Relaxed structures from a DFT study of these cases:
- Mg on Ga's site with added H near the interface of amorphous HfO2 on amorphous InGaZnO4
- Mg on Ga's site near the interface of amorphous HfO2 on amorphous InGaZnO4

They can include metastable forms and reference structures, such as a clean host or a free molecule. Learned potentials proposed many of the starting structures, and made any amorphous part.

A periodic cell (Ga19HHf40In20MgO160Zn20, charge +4), relaxed in r2SCAN:
261
Lattice="11 0 0 0 11 0 0 0 26.3517" pbc="T T T"
O 7.841 0.992 0.114
O 6.069 8.386 0.123
In 1.729 9.293 0.235
O 4.415 5.703 0.427
O 5.172 0.093 0.452
Ga 0.893 4.344 0.715
O 3.455 8.25 0.656
In 9.521 2.189 0.895
O 10.372 5.583 0.864
Zn 5.213 2.047 0.985
O 0.212 7.952 1.119
Zn 6.992 7.52 1.628
O 7.595 9.782 1.577
O 7.184 5.421 1.716
In 4.831 9.562 1.81
In 9.721 9.578 1.849
O 0.772 10.29 1.848
In 1.88 1.051 1.905
Zn 7.249 0.608 2.042
O 0.773 2.863 1.994
O 1.87 5.385 1.968
O 3.663 2.16 2.183
Ga 9.02 5.507 2.23
In 3.671 6.592 2.24
O 6.67 2.422 2.302
O 8.788 7.465 2.272
Ga 0.685 6.784 2.482
O 9.238 0.829 2.626
O 9.236 3.657 2.647
O 5.376 7.764 2.796
O 3.23 10.458 2.838
Zn 2.957 3.773 2.91
Zn 6.243 4.197 2.99
O 2.018 7.843 3.122
O 5.891 10.923 3.369
O 4.524 4.866 3.463
O 10.459 5.946 3.615
Ga 1.644 9.626 3.584
Zn 4.231 0.954 3.705
In 0.117 3.858 3.803
Zn 8.227 2.455 3.91
O 10.325 9.286 3.907
O 1.228 0.62 4.088
O 7.664 6.011 4.539
In 9.124 7.614 4.53
In 10.198 0.355 4.596
O 2.004 4.025 4.59
In 5.797 7.215 4.79
O 3.69 6.825 4.946
Ga 6.832 10.406 4.856
O 6.772 3.322 4.964
O 7.295 8.683 4.962
O 8.168 0.705 5.223
O 10.184 2.638 5.186
O 3.747 1.754 5.373
O 2.081 9.447 5.439
In 3.655 4.814 5.58
Ga 7.268 4.834 5.907
Zn 5.442 2.183 6.02
In 2.029 0.628 6.086
Ga 3.002 8.013 6.129
O 5.638 5.612 6.339
O 5.972 0.092 6.358
O 9.916 7.523 6.473
O 10.947 10.734 6.49
O 4.76 8.477 6.742
Zn 0.391 8.793 6.772
Ga 10.643 3.051 6.941
Ga 7.752 0.992 7.081
O 0.081 4.764 7.413
O 8.332 4.911 7.41
O 1.812 7.413 7.375
Ga 4.864 10.146 7.511
O 1.006 1.914 7.601
O 6.493 2.311 7.644
O 3.293 4.45 7.606
Ga 9.779 6.099 7.58
O 3.138 10.767 7.716
O 9.197 2.167 7.761
Zn 5.528 6.96 7.764
Zn 1.749 5.595 8.083
O 8.415 10.611 8.105
In 10.385 0.383 8.432
O 7.158 7.317 8.724
O 0.577 9.549 8.831
In 7.833 3.469 8.946
Zn 2.052 2.219 9.15
O 5.685 10.499 9.13
Ga 2.358 9.975 9.239
Zn 5.535 1.472 9.262
Ga 4.207 4.501 9.288
O 4.545 6.375 9.309
O 10.237 6.688 9.327
In 7.547 9.213 9.327
O 3.982 2.616 9.578
O 3.596 8.815 9.86
O 6.115 4.428 10.057
O 2.371 5.404 10.088
Ga 10.888 8.338 10.066
O 2.26 0.429 10.342
O 7.138 1.91 10.261
O 10.135 0.948 10.401
Ga 3.125 7.139 10.506
O 9.073 3.951 10.565
In 6.346 6.557 10.581
O 9.278 9.068 10.616
Ga 9.639 5.688 10.772
O 1.402 2.746 10.936
Mg 4.899 9.86 10.932
O 1.363 7.9 11.089
O 6.52 8.693 11.214
In 8.357 0.658 11.353
Zn 0.684 0.623 11.556
In 3.382 1.912 11.597
Ga 1.688 4.43 11.62
Zn 6.676 3.27 11.719
O 8.197 6.4 11.655
O 5.186 0.818 11.755
O 10.994 5.222 11.92
O 4.532 6.825 11.927
O 3.507 3.993 12.087
In 9.837 3.25 12.459
In 8.563 8.439 12.541
H 5.016 0.339 12.59
O 0.31 9.985 12.582
O 4.265 9.603 12.801
O 7.926 2.18 12.872
Ga 4.455 5.275 12.901
Ga 1.032 8.335 12.958
O 8.112 10.516 13.032
O 6.175 4.54 13.147
O 10.777 1.572 13.185
Zn 5.515 8.321 13.27
O 2.664 1.033 13.352
O 10.369 7.5 13.375
O 2.003 6.714 13.462
O 1.192 3.93 13.582
Zn 7.743 5.789 13.7
O 7.149 7.631 13.842
Zn 10.247 10.725 13.944
O 9.376 4.614 14.004
Hf 0.22 5.734 14.131
Zn 3.195 10.306 14.185
Hf 1.416 2.141 14.458
Hf 7.439 0.994 14.622
O 4.235 5.499 14.732
O 1.834 8.868 14.748
O 5.661 2.264 15.041
O 4.746 8.216 15.15
Hf 2.99 7.129 15.257
Hf 5.67 4.239 15.384
O 8.972 10.899 15.408
O 0.672 0.335 15.532
O 8.437 2.378 15.726
O 7.332 5.241 15.701
O 6.083 10.848 15.689
O 2.881 2.617 15.836
O 1.647 5.657 15.831
O 0.097 2.821 15.932
O 10.2 6.033 15.92
O 3.366 10.705 16.084
Hf 9.186 4.289 16.193
Hf 4.504 1.276 16.484
Hf 10.01 1.171 16.585
Hf 5.818 9.044 16.682
Hf 1.284 9.74 16.712
O 7.505 8.093 16.896
O 2.4 7.866 17.122
O 10.799 8.274 17.134
O 5.379 4.248 17.321
Hf 0.608 6.428 17.441
Hf 1.777 3.371 17.465
O 10.884 4.341 17.646
O 5.039 7.398 17.772
O 10.467 10.615 17.848
O 5.811 1.431 18.03
O 8.301 4.634 17.974
Hf 6.759 6.099 18.096
Hf 9.035 8.777 18.125
O 9.343 2.013 18.315
O 3.467 2.273 18.253
O 2.254 10.259 18.347
O 2.118 5.149 18.548
O 5.133 9.867 18.506
O 1.034 1.99 18.646
O 7.969 10.433 18.585
Hf 3.52 8.5 18.974
Hf 5.21 3.214 19.134
O 8.104 7.187 19.155
Hf 9.832 3.81 19.317
O 10.586 6.095 19.307
Hf 9.633 0.46 19.65
Hf 2.537 0.844 19.668
O 5.829 5.306 19.659
O 1.65 7.762 19.665
Hf 6.297 0.216 19.751
O 9.963 8.849 19.986
O 6.829 2.48 20.141
O 4.542 1.248 20.359
Hf 1.394 5.752 20.371
O 0.471 0.168 20.607
O 8.623 4.804 20.558
O 4.265 7.585 20.616
O 2.97 9.909 20.605
O 0.436 4.016 20.717
O 9.633 2.244 20.802
O 4.157 3.819 20.763
O 8.087 0.17 20.949
Hf 9.264 6.741 20.877
Hf 0.791 9.111 21.024
O 2.259 1.975 21.386
O 5.962 9.903 21.435
Hf 4.688 5.706 21.549
Hf 7.562 3.479 21.712
O 0.171 7.015 21.741
O 7.873 7.819 21.846
Hf 0.366 2.23 21.876
O 2.567 5.927 21.979
Hf 4.165 9.188 22.226
Hf 4.116 2.318 22.291
O 6.523 5.156 22.276
Hf 7.899 9.769 22.404
O 2.067 8.676 22.599
O 10.03 9.544 22.583
O 4.035 0.202 22.814
O 6.16 2.389 22.871
O 8.975 5.652 22.855
O 5.09 7.342 23.066
O 4.162 4.271 23.18
O 8.678 2.908 23.307
Hf 1.525 6.943 23.441
O 0.591 0.797 23.456
O 0.387 3.383 23.52
Hf 7.246 6.699 23.524
O 8.483 0.096 24.055
O 7.232 8.733 24.117
O 3.255 2.101 24.268
Hf 9.685 4.406 24.382
Hf 10.393 10.408 24.384
O 3.965 9.243 24.486
O 6.093 0.298 24.578
Hf 7.262 2.005 24.592
O 0.088 6.014 24.597
O 2.961 6.317 24.703
Hf 4.09 0.222 24.855
O 5.878 5.81 24.877
O 0.589 8.623 24.89
Hf 1.187 2.052 25.002
Hf 3.994 4.334 25.144
O 8.475 6.293 25.244
Hf 4.576 7.412 25.302
O 5.574 3.057 25.706
O 8.242 3.557 25.69
Hf 7.259 9.996 25.765
O 10.759 0.812 25.93
O 10.757 3.343 25.926
Hf 10.144 7.256 25.875
O 9.274 9.236 25.945
O 2.271 3.673 25.998
O 2.362 0.369 26.095
Zn 6.854 4.839 26.262

A periodic cell (Ga19HHf40In20MgO160Zn20), relaxed in r2SCAN:
261
Lattice="11 0 0 0 11 0 0 0 26.3517" pbc="T T T"
O 7.867 1.051 0.056
O 6.054 8.399 0.102
In 1.728 9.319 0.227
O 4.385 5.711 0.429
O 5.184 0.088 0.46
Ga 0.874 4.346 0.711
O 3.443 8.272 0.665
In 9.523 2.173 0.885
O 10.38 5.602 0.886
Zn 5.246 2.027 0.993
O 0.218 7.969 1.116
O 7.629 9.786 1.532
Zn 6.993 7.511 1.588
O 7.188 5.434 1.699
In 4.853 9.574 1.821
O 0.755 10.303 1.844
In 1.891 1.052 1.904
In 9.703 9.576 1.856
O 0.768 2.857 1.983
O 1.855 5.379 1.972
Zn 7.273 0.601 2.079
O 3.669 2.164 2.192
Ga 9.003 5.522 2.243
In 3.652 6.613 2.197
O 8.798 7.469 2.304
O 6.63 2.427 2.355
Ga 0.667 6.78 2.469
O 9.265 0.865 2.643
O 9.234 3.67 2.646
O 5.377 7.757 2.778
O 3.214 10.457 2.825
Zn 2.96 3.788 2.883
Zn 6.206 4.213 2.921
O 2 7.834 3.134
O 5.857 10.865 3.417
O 4.516 4.905 3.458
O 10.475 5.942 3.638
Ga 1.63 9.626 3.575
Zn 4.243 0.95 3.71
In 0.117 3.857 3.79
Zn 8.158 2.459 3.853
O 10.349 9.31 3.92
O 1.238 0.637 4.09
O 7.698 6 4.536
In 9.147 7.623 4.518
In 10.205 0.395 4.594
O 2.013 4.024 4.574
In 5.829 7.196 4.743
Ga 6.845 10.401 4.871
O 6.779 3.303 5.016
O 3.719 6.87 4.966
O 7.312 8.673 4.993
O 8.181 0.703 5.236
O 10.216 2.65 5.198
O 3.766 1.739 5.394
O 2.095 9.462 5.434
In 3.669 4.844 5.529
Ga 7.295 4.825 5.906
In 2.042 0.639 6.085
Zn 5.447 2.191 6.075
Ga 3.041 8.057 6.147
O 5.669 5.628 6.317
O 6.001 0.113 6.369
O 9.95 7.54 6.464
O 10.979 10.751 6.489
O 4.78 8.524 6.77
Zn 0.42 8.815 6.773
Ga 10.652 3.077 6.946
Ga 7.761 1.009 7.104
O 0.105 4.795 7.401
O 8.376 4.903 7.397
O 1.854 7.46 7.403
O 3.313 4.511 7.543
Ga 4.894 10.197 7.527
O 1.025 1.94 7.6
Ga 9.789 6.12 7.575
O 6.5 2.304 7.698
Zn 5.579 6.991 7.718
O 3.149 10.755 7.723
O 9.222 2.174 7.761
Zn 1.768 5.623 8.071
O 8.465 10.603 8.079
In 10.42 0.408 8.424
O 7.22 7.298 8.667
O 0.626 9.57 8.844
In 7.845 3.487 8.982
O 5.743 10.525 9.117
Zn 2.063 2.249 9.154
Ga 4.284 4.518 9.18
O 4.538 6.435 9.252
O 10.28 6.732 9.308
In 7.579 9.203 9.283
Ga 2.41 9.99 9.272
Zn 5.572 1.51 9.44
O 3.957 2.68 9.512
O 6.111 4.458 9.912
O 3.643 8.898 10.037
O 2.368 5.434 10.054
Ga 10.918 8.377 10.081
O 7.337 1.875 10.245
O 2.283 0.459 10.338
O 10.216 0.921 10.403
O 9.268 3.943 10.449
In 6.361 6.563 10.523
Ga 3.156 7.139 10.454
O 9.301 9.084 10.626
Ga 9.703 5.694 10.735
O 1.381 2.759 10.931
Mg 5.088 10.067 10.991
O 1.39 7.92 11.103
O 6.584 8.727 11.133
In 8.463 0.552 11.358
Zn 0.74 0.614 11.589
O 5.254 1.075 11.563
In 3.387 1.909 11.604
Ga 1.689 4.445 11.578
O 8.209 6.341 11.574
Zn 6.415 2.786 11.877
O 0.039 5.273 11.914
O 4.543 6.787 11.898
O 3.46 3.989 12.094
H 3.462 9.078 12.189
In 9.811 3.205 12.383
In 8.481 8.375 12.518
O 0.333 9.976 12.597
O 4.135 9.531 12.719
O 7.966 2.068 12.902
Ga 4.487 5.223 12.863
Ga 0.971 8.305 12.985
O 8.132 10.445 13.049
O 6.135 4.367 13.085
O 10.765 1.562 13.183
O 2.609 1.007 13.327
Zn 5.42 8.125 13.34
O 10.327 7.474 13.369
O 1.985 6.721 13.479
O 1.186 3.92 13.578
Zn 7.72 5.657 13.593
O 7.115 7.481 13.769
O 9.389 4.557 13.944
Zn 10.251 10.707 13.949
Hf 0.208 5.697 14.112
Zn 3.136 10.348 14.242
Hf 1.398 2.144 14.453
Hf 7.445 0.93 14.641
O 4.261 5.524 14.691
O 1.818 8.861 14.762
O 5.661 2.231 15.061
O 4.657 8.246 15.188
Hf 2.963 7.114 15.282
Hf 5.643 4.209 15.379
O 8.988 10.859 15.424
O 0.682 0.314 15.542
O 7.332 5.141 15.594
O 8.436 2.329 15.73
O 6.091 10.809 15.71
O 2.875 2.607 15.832
O 1.633 5.617 15.836
O 0.081 2.801 15.919
O 10.178 5.993 15.889
O 3.387 10.698 16.115
Hf 9.16 4.254 16.17
Hf 4.521 1.266 16.523
Hf 10.016 1.157 16.592
Hf 5.764 9.023 16.713
Hf 1.246 9.712 16.744
O 7.459 8.072 16.911
O 2.353 7.843 17.137
O 10.753 8.24 17.131
O 5.375 4.261 17.319
Hf 0.56 6.388 17.436
Hf 1.753 3.351 17.463
O 10.858 4.326 17.647
O 5.015 7.374 17.826
O 10.459 10.59 17.842
O 8.274 4.635 17.929
O 5.836 1.454 18.035
Hf 6.704 6.107 18.137
Hf 8.993 8.757 18.133
O 9.315 1.987 18.307
O 3.455 2.281 18.259
O 2.216 10.242 18.361
O 2.086 5.139 18.549
O 5.096 9.885 18.51
O 1.012 1.951 18.612
O 7.949 10.418 18.579
Hf 3.515 8.49 19.002
Hf 5.2 3.208 19.146
O 8.074 7.186 19.181
Hf 9.795 3.797 19.3
O 10.56 6.113 19.312
Hf 9.63 0.435 19.65
Hf 6.283 0.228 19.744
Hf 2.534 0.837 19.671
O 5.802 5.3 19.681
O 1.639 7.766 19.69
O 9.945 8.888 19.977
O 6.825 2.505 20.156
O 4.538 1.263 20.362
Hf 1.364 5.762 20.37
O 8.595 4.794 20.526
O 0.476 0.167 20.607
O 4.248 7.585 20.637
O 2.979 9.921 20.609
O 0.406 4.022 20.705
O 9.652 2.221 20.773
O 4.147 3.822 20.782
O 8.079 0.175 20.938
Hf 9.238 6.706 20.898
Hf 0.763 9.116 21.036
O 2.247 1.989 21.369
O 5.963 9.908 21.436
Hf 4.659 5.713 21.582
Hf 7.528 3.528 21.733
O 0.143 7.012 21.749
Hf 0.358 2.237 21.869
O 7.879 7.825 21.853
O 2.534 5.924 21.979
Hf 4.161 9.217 22.244
Hf 4.108 2.325 22.31
O 6.5 5.194 22.27
Hf 7.879 9.774 22.399
O 2.059 8.681 22.593
O 10.054 9.544 22.564
O 4.014 0.216 22.83
O 6.143 2.414 22.867
O 8.947 5.638 22.857
O 5.072 7.377 23.079
O 4.138 4.282 23.203
O 8.689 2.896 23.273
O 0.593 0.811 23.444
Hf 1.519 6.955 23.448
O 0.389 3.396 23.512
Hf 7.24 6.713 23.55
O 8.502 0.105 24.015
O 7.242 8.751 24.116
O 3.246 2.112 24.282
Hf 9.674 4.423 24.351
Hf 10.387 10.413 24.37
O 3.946 9.26 24.502
O 6.109 0.3 24.556
Hf 7.285 1.998 24.584
O 0.085 6.018 24.601
O 2.946 6.336 24.698
Hf 4.112 0.237 24.859
O 5.886 5.828 24.875
O 0.602 8.625 24.881
Hf 1.189 2.06 24.995
Hf 3.998 4.346 25.169
O 8.48 6.339 25.262
Hf 4.577 7.416 25.309
O 8.23 3.602 25.631
O 5.562 3.053 25.713
Hf 7.262 10.023 25.786
O 10.78 0.806 25.914
O 10.74 3.345 25.921
Hf 10.148 7.271 25.871
O 9.293 9.248 25.907
O 2.256 3.687 25.999
O 2.373 0.388 26.105
Zn 6.855 4.848 26.248

A periodic cell (Ga19HHf40In20MgO160Zn20, charge +2), relaxed in r2SCAN:
261
Lattice="11 0 0 0 11 0 0 0 26.3517" pbc="T T T"
O 7.881 1.057 0.067
O 6.04 8.431 0.092
In 1.702 9.356 0.233
O 4.409 5.699 0.4
O 5.182 0.114 0.471
O 3.423 8.301 0.628
Ga 0.878 4.345 0.714
In 9.556 2.151 0.864
O 10.398 5.612 0.863
Zn 5.202 2.041 0.954
O 0.206 7.967 1.15
Zn 6.963 7.509 1.548
O 7.646 9.775 1.531
O 7.194 5.454 1.605
In 4.847 9.578 1.801
In 1.894 1.065 1.901
In 9.697 9.506 1.874
O 0.745 10.302 1.895
O 0.751 2.848 1.989
O 1.845 5.374 2.007
Zn 7.245 0.595 2.055
In 3.604 6.639 2.068
O 3.655 2.213 2.218
Ga 9.006 5.521 2.183
O 8.74 7.435 2.346
O 6.55 2.428 2.364
Ga 0.66 6.792 2.523
O 9.233 3.692 2.583
O 9.199 0.944 2.699
Zn 6.124 4.243 2.674
O 5.311 7.73 2.744
O 3.227 10.486 2.834
Zn 2.984 3.851 2.925
O 2.027 7.827 3.175
O 5.861 10.843 3.412
O 4.583 4.976 3.509
Ga 1.691 9.633 3.592
Zn 4.274 0.986 3.694
Zn 8.14 2.483 3.721
O 10.456 5.929 3.65
In 0.085 3.841 3.781
O 10.223 9.259 3.958
O 1.213 0.582 4.121
O 7.633 5.838 4.542
In 9.012 7.557 4.536
In 10.158 0.344 4.583
O 1.988 3.988 4.602
In 5.708 6.856 4.595
Ga 6.781 10.222 4.857
O 7.085 8.457 5.041
O 6.947 3.058 5.131
O 10.201 2.603 5.184
O 3.674 6.703 5.197
O 8.171 0.417 5.305
O 3.738 1.796 5.396
O 2.089 9.42 5.484
In 3.598 4.644 5.694
Ga 7.283 4.661 5.916
Zn 5.491 2.077 5.982
In 1.987 0.643 6.084
Ga 2.929 7.96 6.23
O 5.899 0.007 6.323
O 5.602 5.339 6.394
O 9.831 7.5 6.486
O 10.927 10.724 6.523
Zn 0.303 8.786 6.716
Ga 10.61 3.032 6.923
Ga 7.762 0.924 7.053
O 4.523 8.41 7.166
O 0.041 4.738 7.43
O 8.311 4.861 7.444
O 1.673 7.382 7.435
Ga 4.787 10.184 7.488
O 0.991 1.923 7.614
Ga 9.732 6.077 7.599
O 6.487 2.194 7.683
Zn 5.595 6.801 7.686
O 9.178 2.135 7.76
O 3.147 4.239 7.762
O 3.081 10.873 7.773
Zn 1.677 5.58 8.148
O 8.358 10.636 8.239
In 10.36 0.389 8.456
O 7.145 7.247 8.709
H 3.931 8.31 8.841
Zn 2.192 2.608 8.918
O 0.563 9.583 8.89
In 7.792 3.399 8.951
O 5.578 10.452 9.134
Zn 5.551 1.385 9.233
Ga 2.3 10.055 9.248
O 4.469 6.314 9.267
O 10.263 6.635 9.347
In 7.488 9.153 9.344
Ga 4.265 4.444 9.366
O 4.059 2.535 9.642
O 3.512 8.637 9.674
O 6.123 4.445 10.034
O 2.304 5.262 10.121
Ga 10.89 8.305 10.071
O 10.183 0.936 10.43
O 7.031 1.872 10.366
O 8.952 3.91 10.616
In 6.309 6.575 10.605
Ga 3.023 6.947 10.587
O 9.265 9.012 10.583
O 2.652 10.969 10.749
O 1.561 2.539 10.818
Ga 9.62 5.631 10.787
Mg 4.766 9.833 10.856
O 1.404 7.894 11.078
O 6.385 8.676 11.127
In 8.375 0.642 11.344
Zn 0.785 0.611 11.572
In 3.519 1.765 11.631
Ga 1.695 4.209 11.642
O 8.202 6.416 11.633
Zn 6.764 3.373 11.733
O 10.998 5.07 11.874
O 4.422 6.81 11.883
O 5.214 0.374 12.147
O 3.582 3.913 12.055
In 9.786 3.225 12.521
O 0.221 9.937 12.526
In 8.71 8.44 12.556
O 4.628 10.153 12.839
O 7.92 2.171 12.872
Ga 4.425 5.276 12.904
Ga 1.061 8.352 12.975
O 8.109 10.489 12.997
O 6.183 4.622 13.114
O 10.816 1.581 13.155
O 10.45 7.43 13.329
O 2.63 1.047 13.356
Zn 5.78 8.618 13.367
O 2.042 6.724 13.454
O 1.278 3.907 13.555
Zn 7.768 5.854 13.733
O 7.317 7.711 13.86
Zn 10.255 10.771 13.925
O 9.397 4.636 13.998
Hf 0.281 5.7 14.131
Zn 3.253 10.408 14.265
Hf 1.426 2.13 14.508
Hf 7.391 0.996 14.601
O 4.266 5.547 14.729
O 1.918 8.943 14.652
O 5.641 2.296 15.028
O 4.705 8.385 15.044
Hf 3.04 7.188 15.244
Hf 5.693 4.267 15.383
O 8.95 10.921 15.364
O 0.658 0.345 15.507
O 8.389 2.395 15.696
O 7.351 5.265 15.674
O 6.077 10.871 15.696
O 1.675 5.696 15.806
O 2.868 2.649 15.859
O 0.029 2.838 15.875
O 10.227 6.035 15.888
O 3.36 10.775 16.149
Hf 9.206 4.292 16.19
Hf 4.543 1.324 16.534
Hf 9.97 1.192 16.556
Hf 5.797 9.059 16.696
Hf 1.28 9.78 16.741
O 7.489 8.119 16.903
O 2.391 7.925 17.075
O 10.795 8.291 17.108
O 5.385 4.256 17.299
Hf 0.612 6.446 17.425
Hf 1.795 3.395 17.503
O 10.909 4.365 17.629
O 5.02 7.398 17.71
O 10.485 10.644 17.805
O 8.315 4.662 17.941
O 5.868 1.483 18.028
Hf 6.762 6.137 18.085
Hf 9.031 8.798 18.118
O 9.338 2.034 18.278
O 3.487 2.309 18.27
O 2.209 10.281 18.374
O 2.136 5.189 18.537
O 5.133 9.904 18.488
O 7.987 10.463 18.554
O 1.039 2.014 18.654
Hf 3.545 8.524 18.976
Hf 5.245 3.242 19.144
O 8.113 7.214 19.153
Hf 9.849 3.827 19.294
O 10.597 6.141 19.292
Hf 9.669 0.473 19.631
O 5.837 5.334 19.63
O 1.667 7.795 19.648
Hf 6.324 0.262 19.737
Hf 2.57 0.873 19.681
O 9.981 8.934 19.953
O 6.863 2.527 20.154
O 4.577 1.29 20.361
Hf 1.399 5.796 20.361
O 8.637 4.816 20.513
O 0.507 0.198 20.607
O 4.288 7.61 20.588
O 3.019 9.946 20.59
O 9.692 2.252 20.747
O 0.447 4.058 20.708
O 4.182 3.852 20.765
O 8.122 0.197 20.923
Hf 9.27 6.726 20.872
Hf 0.796 9.146 21.011
O 2.282 2.016 21.378
O 5.998 9.937 21.421
Hf 4.695 5.743 21.545
Hf 7.573 3.553 21.722
O 0.174 7.043 21.725
O 7.914 7.846 21.833
Hf 0.389 2.259 21.862
O 2.574 5.965 21.962
O 6.53 5.221 22.24
Hf 4.191 9.253 22.221
Hf 4.147 2.356 22.301
Hf 7.91 9.792 22.38
O 2.083 8.713 22.575
O 10.079 9.562 22.556
O 4.044 0.248 22.822
O 8.974 5.643 22.841
O 6.186 2.44 22.867
O 5.088 7.406 23.046
O 8.747 2.891 23.241
O 4.163 4.304 23.18
O 0.613 0.829 23.445
Hf 1.548 6.983 23.425
O 0.435 3.414 23.509
Hf 7.276 6.73 23.523
O 8.524 0.122 24.017
O 7.262 8.767 24.102
O 3.276 2.141 24.29
Hf 9.717 4.425 24.321
Hf 10.412 10.423 24.356
O 3.974 9.284 24.471
O 6.13 0.312 24.565
Hf 7.332 1.994 24.556
O 0.117 6.032 24.574
O 2.966 6.354 24.687
Hf 4.136 0.254 24.849
O 5.906 5.867 24.836
O 0.627 8.641 24.882
Hf 1.216 2.074 24.991
Hf 4.001 4.349 25.142
O 8.509 6.364 25.242
Hf 4.597 7.443 25.244
O 8.26 3.603 25.586
O 5.58 3.086 25.709
Hf 10.179 7.273 25.847
Hf 7.293 10.026 25.774
O 10.815 0.801 25.925
O 10.759 3.345 25.912
O 9.315 9.249 25.903
O 2.27 3.701 26.013
O 2.395 0.403 26.121
Zn 6.88 4.843 26.155
